DFT results

According to transition-state theory on r2SCAN+rVV10, the reaction [C4H9O3P]H* + Ru(EtCp)2 → [C4H9O3P]Ru(EtCp)* + EtCpH (Ru(EtCp)2 = bis(ethylcyclopentadienyl)ruthenium) at a full inhibitor layer of butylphosphonic acid (bound by BuPO3H2 → PC4H10O3* + ½ H2; 5.4 per nm²), less one molecule per cell, on bare copper(111) (1.48 nm² periodic slab, gas held at 10 Pa) (remark: not checked against measurements; a higher saddle may lie on the way; no saddle was found; the products lie above the transition state; the reference layer relaxed to a lower form; with estimated vibrations) has a log10 of the site-normalized net reaction rate in s⁻¹ at 150 °C, with competing channels neglected of -29.0, a log10 of the site-normalized net reaction rate in s⁻¹ at 250 °C, with competing channels neglected of -22.6 and a log10 of the site-normalized net reaction rate in s⁻¹ at 350 °C, with competing channels neglected of -18.4.

According to transition-state theory on r2SCAN+rVV10, the reaction HfCl4 → HfCl3* + Cl* at a full inhibitor layer of ethanol (bound by EtOH → C2H5O* + ½ H2; 6.7 per nm²) on clean TiN (100) facet (1.78 nm² periodic slab, gas held at 10 Pa) (remark: not checked against measurements; from a constrained structure, not a true saddle; the top is only an upper limit; the top may be a constrained point on the way into the layer; with estimated vibrations) has a log10 of the site-normalized net reaction rate in s⁻¹ at 150 °C, with competing channels neglected of -8.5, a log10 of the site-normalized net reaction rate in s⁻¹ at 250 °C, with competing channels neglected of -7.1 and a log10 of the site-normalized net reaction rate in s⁻¹ at 350 °C, with competing channels neglected of -6.2.

At the transition-state theory on ωB97M-V//r2SCAN+rVV10 level, the reaction O-H* + HfCl4 → O-HfCl3* + HCl at a full inhibitor layer of phenylphosphonic acid (bound by PhPO3H2 + OH* → PC6H5O3* + H* + H2O; 3.3 per nm²), less one molecule per cell, on amorphous HfO2 with 6.7 OH per nm² (1.19 nm² cell, gas at 10 Pa) (remark: not checked against measurements; from a constrained structure, not a true saddle; one patch of a glass that a learned potential made; the true top may be higher; with estimated vibrations) shows a log10 of the site-normalized net reaction rate in s⁻¹ at 150 °C, with competing channels neglected of -3.2, a log10 of the site-normalized net reaction rate in s⁻¹ at 250 °C, with competing channels neglected of -0.1 and a log10 of the site-normalized net reaction rate in s⁻¹ at 350 °C, with competing channels neglected of 1.8.

At the rev-vdW-DF2//r2SCAN+rVV10 level, the reaction Mo(PhEt)2 → Mo(PhEt)* + PhEt (Mo(PhEt)2 = bis(ethylbenzene)molybdenum) on (0001) surface of wurtzite CoO bearing 5.7 bridging OH groups per square nanometre, representing cobalt native oxide (1.40 nm² periodic slab model) (remark: not checked against measurements; this method nearly closes the oxide's gap) shows a reaction energy with the products still adsorbed, referenced to the separated reactants of -1.58 eV, a reaction energy from the separated reactants to the separated products of -0.93 eV and an energy cost of desorbing the volatile by-product of 0.64 eV.

At the transition-state theory on r2SCAN+rVV10 level, the reaction O-[C3H9Si]* + InMe3 → O-InMe2* + [C3H9Si]Me (InMe3 = trimethylindium) at a full inhibitor layer of (dimethylamino)trimethylsilane (bound by SiMe3(NMe2) + H* → SiC3H9* + C2H7N; 2.7 per nm²), less one molecule per cell, on a-Al2O3 slab with 7.2 surface OH per nm² (1.11 nm² periodic slab, gas held at 10 Pa) (remark: not checked against measurements; one patch of a glass that a learned potential made; the slab has a lower form; with estimated vibrations) shows a log10(A / s⁻¹) for the reaction from the adsorbed state at 250 °C of 13.2 and a common logarithm of the forward reaction rate coefficient (per second, from the adsorbed state) at 250 °C of -20.2.

According to optB88-vdW//r2SCAN+rVV10, the reaction [C5H14NSi]* + TiBr4 → Br* + [C5H14NSi]TiBr3* at a full inhibitor layer of (dimethylamino)trimethylsilane (bound by SiMe3(NMe2) → SiC5H14N* + ½ H2; 1.9 per nm²) on bare ruthenium(0001) (1.57 nm² periodic slab model) (remark: not checked against measurements) has a reaction energy with the products still adsorbed, referenced to the separated reactants of -0.94 eV.

At the rev-vdW-DF2//r2SCAN+rVV10 level, the reaction [C8H17O3P]H* + Hf(NMe2)4 → [C8H17O3P]Hf(NMe2)3* + HNMe2 (Hf(NMe2)4 = tetrakis(dimethylamido)hafnium) at a full inhibitor layer of octylphosphonic acid (bound by OctPO3H2 + NH2* → PC8H18O3* + NH3; 4.3 per nm²) on amorphous Si3N4 surface with 4.3 NH2 nm⁻² and 4.3 NH nm⁻² (1.16 nm² periodic slab model) (remark: not checked against measurements; from a constrained structure, not a true saddle; its edge-sharing tetrahedra may be unusually reactive; one patch of a glass that a learned potential made; the slab has a lower form) shows a saddle-point energy relative to the isolated reactants of 4.14 eV and an energy barrier with respect to the adsorbed state of 4.66 eV.

At the transition-state theory on r2SCAN+rVV10 level, the reaction O-H* + RuCp2 → O-Ru(C5H5)* + CpH (RuCp2 = bis(cyclopentadienyl)ruthenium) on 4H-SiC(0001), with one OH on each top Si atom (0.98 nm² cell, gas at 10 Pa) (remark: this method missed its lab check on sticking probabilities; a lower path may exist; on the hexagonally stacked one of this polytype's two terraces) shows an activation energy for reaction out of the adsorbed state from the Arrhenius equation at 250 °C of 2.92 eV, a log10(A / s⁻¹) for the reaction from the adsorbed state at 250 °C of 12.4, a common logarithm of the forward reaction rate coefficient (per second, from the adsorbed state) at 250 °C of -15.7, a decadic logarithm of the reverse reaction rate constant, k in s⁻¹, at 250 °C of -0.7 and a log10 of the reactive uptake coefficient at 250 °C of -27.7.

According to transition-state theory on r2SCAN+rVV10, the reaction Mo(cht)(CO)3 → C10H7MoO3* + H* (by C-H scission; Mo(cht)(CO)3 = tricarbonyl(cycloheptatriene)molybdenum) on amorphous WO3 with 4.1 OH/nm² (model of the native oxide on W) (1.46 nm² periodic slab, gas held at 10 Pa) (remark: this method missed its lab check on sticking probabilities; a higher saddle may lie on the way; an unconfirmed saddle; an upper limit; one patch of a glass that a learned potential made; with estimated vibrations) has a log10(A / s⁻¹) for the reaction from the adsorbed state at 250 °C of 12.6 and a common logarithm of the forward reaction rate coefficient (per second, from the adsorbed state) at 250 °C of -7.2.

At the r2SCAN+rVV10 level, the reaction Hf(NMe2)4 → Hf(NMe2)3* + NMe2* (Hf(NMe2)4 = tetrakis(dimethylamido)hafnium) at a full inhibitor layer of pentanenitrile (bound by BuCN → C5H8N* + ½ H2; 2.7 per nm²) on bare tungsten(110) (1.48 nm² periodic slab model) shows a q_Bader of the reacting W atom at the transition state of 0.63 e, a q_Bader of the reacting Hf atom at the transition state of 2.42 e and a q_Bader of the reacting N atom at the transition state of -1.20 e.

According to transition-state theory on HSE06-D3(BJ)//r2SCAN+rVV10, the reaction Mo(MeCp)(CO)2(NO) → Mo(MeCp)(CO)(NO)* + CO (Mo(MeCp)(CO)2(NO) = dicarbonyl(methylcyclopentadienyl)(nitrosyl)molybdenum) on model native oxide of Mo: a-MoO3, 4.1 OH nm⁻² (1.46 nm² periodic slab, gas held at 10 Pa) (remark: r2SCAN+rVV10 missed its lab check on sticking probabilities; an upper limit; from a constrained structure, not a true saddle; its electronic state is in doubt; one patch of a glass that a learned potential made; other bonds change too; with estimated vibrations) has a log10 of the site-normalized net reaction rate in s⁻¹ at 150 °C, with competing channels neglected of -0.2, a log10 of the site-normalized net reaction rate in s⁻¹ at 250 °C, with competing channels neglected of -0.7, a log10 of the site-normalized net reaction rate in s⁻¹ at 350 °C, with competing channels neglected of -1.0 and a log10 of the site-normalized net reaction rate in s⁻¹ at 450 °C, with competing channels neglected of -1.1.

According to r2SCAN+rVV10, bare β-Mo2N(001) (1.44 nm² periodic slab model) (remark: r2SCAN+rVV10's magnetism here may be an artefact; the slab has a lower form) has a work function (WF) of 3.79 eV.

According to transition-state theory on HSE06-D3(BJ)//r2SCAN+rVV10, RuO4 adsorbed on Cl-terminated α-cristobalite SiO2(101) (4.9 Cl/nm²) (1.63 nm² periodic slab model) (remark: not checked against measurements) has an Arrhenius desorption activation energy of the intact molecule at 250 °C of 0.32 eV, a lg(k_des/s⁻¹), molecular desorption, T = 150 °C of 11.3, a lg(k_des/s⁻¹), molecular desorption, T = 250 °C of 12.1, a lg(k_des/s⁻¹), molecular desorption, T = 350 °C of 12.5 and a lg(k_des/s⁻¹), molecular desorption, T = 450 °C of 12.8.

At the transition-state theory on optB88-vdW//r2SCAN+rVV10 level, MoO2Cl2 adsorbed on Si(100)-(2×1) surface with one NH2 and one H per dimer and all NH2 groups aligned on one side of the row (1.18 nm² periodic slab, gas held at 10 Pa) (remark: not checked against measurements) shows a log10 of the equilibrium site occupancy (fraction of sites) by the intact molecule at 250 °C, neglecting reactions of -4.2.

At the r2SCAN+rVV10 level, the reaction Hf(MeCp)2Me2 → C14H19Hf* + H* (by C-H scission; Hf(MeCp)2Me2 = dimethylbis(methylcyclopentadienyl)hafnium) on clean C54-TiSi2(001) surface (1.57 nm² periodic slab model) (remark: this method missed its lab check on barriers; the slab has a lower form) shows a saddle-point energy relative to the isolated reactants of -0.82 eV.

At the r2SCAN+rVV10 level, the reaction Mo(NtBu)2(NMe2)* + H2 → MoH(NtBu)2* + HNMe2 on Cu2O(100) with 5.6 bridging OH per nm² (a model of copper's native oxide), carrying the product of O-H* + Mo(NtBu)2(NMe2)2 → O-Mo(NtBu)2(NMe2)* + HNMe2 (1.43 nm² cell) (remark: not checked against measurements) shows a reaction energy with the products still adsorbed, referenced to the separated reactants of -0.15 eV, a reaction energy from the separated reactants to the separated products of 0.86 eV and an energy cost of desorbing the volatile by-product of 1.01 eV.

At the r2SCAN+rVV10 level, the reaction [C6H6N]* + Ru(EtCp)2 → EtCp* + [C6H6N]Ru(EtCp) (Ru(EtCp)2 = bis(ethylcyclopentadienyl)ruthenium) at a full inhibitor layer of aniline (bound by aniline → C6H6N* + ½ H2; 4.3 per nm²), less one molecule per cell, on clean NiAl (110) facet (0.92 nm² periodic slab model) (remark: not checked against measurements) shows a reaction energy from the separated reactants to the separated products of 2.90 eV.

At the transition-state theory on optB88-vdW//r2SCAN+rVV10 level, the reaction MoF6 → MoF4* + F* + F* at a full inhibitor layer of ethanol (bound by EtOH → C2H5O* + ½ H2; 5.9 per nm²) on bare Mo(110) (1.54 nm² cell, gas at 10 Pa) (remark: not checked against measurements; an upper limit; the adsorbed precursor is ionized, so this holds only at about one per cell; the inhibitors move aside, over an unknown barrier; with estimated vibrations) shows a log10 of the site-normalized net reaction rate in s⁻¹ at 250 °C, with competing channels neglected of 4.2, a log10 of the site-normalized net reaction rate in s⁻¹ at 400 °C, with competing channels neglected of 4.1 and a log10 of the site-normalized net reaction rate in s⁻¹ at 550 °C, with competing channels neglected of 4.1.

According to r2SCAN+rVV10, the reaction Mo(PhEt)2 → C16H19Mo* + H* (by C-H scission; Mo(PhEt)2 = bis(ethylbenzene)molybdenum) on bare Co(0001) (1.47 nm² cell) has a q_Bader of the reacting Co atom at the transition state of 0.13 e, a q_Bader of the reacting C atom at the transition state of -0.35 e and a q_Bader of the reacting H atom at the transition state of -0.18 e.

At the transition-state theory on r2SCAN+rVV10 (no better than guessing on published processes) level, the initial uptake of (ethylcyclopentadienyl)(pyrrolyl)ruthenium with no inhibitor on bare Ru(0001) versus amorphous TiO2 with 4.1 OH per nm² (precursor at 10 Pa) (remark: this method missed its lab check on sticking probabilities; first steps on ideal surfaces, not a film's selectivity; one patch of a glass that a learned potential made; this approach missed its lab check on selectivity; uptake on Ru(0001) may be too high) shows a log10 of the uptake rate ratio of Ru(0001) to TiO2 at 350 °C of 0.7.

At the transition-state theory on rev-vdW-DF2//r2SCAN+rVV10 (no better than guessing on published processes) level, the initial uptake of MoOCl4 with no inhibitor on H-passivated Ge(100)-2×1 surface (one H per dimer atom) relative to amorphous SiO2 with 4.1 OH groups per nm² (precursor pressure at the surface 10 Pa) (remark: this method missed its lab check on sticking probabilities; first steps on ideal surfaces, not a film's selectivity; one patch of a glass that a learned potential made; the limits are for a further step that takes 1 s or no time; the slab has a lower form; this approach missed its lab check on selectivity; uptake on H-terminated Ge may be too low) shows a lower limit of log₁₀[r_uptake(H-terminated Ge)/r_uptake(SiO2)] at 250 °C of -2.7 and an upper-bound log10 relative uptake rate on H-passivated Ge with respect to SiO2 at 250 °C of -1.4.

According to rev-vdW-DF2//r2SCAN+rVV10, bis(ethylcyclopentadienyl)ruthenium adsorbed on a full inhibitor layer of pyridine (bound by pyridine → pyridine*; 1.9 per nm²) on amorphous-like RuO2 layer on Ru(0001) with 3.8 surface OH per nm² (modelling Ru's native oxide) (1.57 nm² periodic slab model) (remark: not checked against measurements; its electronic state is in doubt; one patch of a glass that a learned potential made; the reference layer relaxed to a lower form) has an E_ads of the molecule (negative = bound) of -0.95 eV.

At the ωB97M-V//r2SCAN+rVV10 level, the reaction Si-H* + SiH3Cl → Si-SiH3* + HCl on (2×1)-reconstructed Si0.5Ge0.5(100) with each dimer atom capped by one H (1.22 nm² periodic slab model) (remark: not checked against measurements; one random arrangement of the alloy) shows a reaction energy with the products still adsorbed, referenced to the separated reactants of 0.51 eV, a reaction energy from the separated reactants to the separated products of 0.65 eV and an energy cost of desorbing the volatile by-product of 0.14 eV.

According to transition-state theory on optB88-vdW//r2SCAN+rVV10, tetrakis(dimethylamido)hafnium adsorbed on a full inhibitor layer of butylphosphonic acid (bound by BuPO3H2 → PC4H10O3* + ½ H2; 4.8 per nm²) on bare platinum(111) (1.67 nm² periodic slab model) (remark: not checked against measurements; with estimated vibrations) has an Arrhenius desorption activation energy of the intact molecule at 250 °C of 1.40 eV, a lg(k_des/s⁻¹), molecular desorption, T = 150 °C of 6.3, a lg(k_des/s⁻¹), molecular desorption, T = 250 °C of 9.5 and a lg(k_des/s⁻¹), molecular desorption, T = 350 °C of 11.6.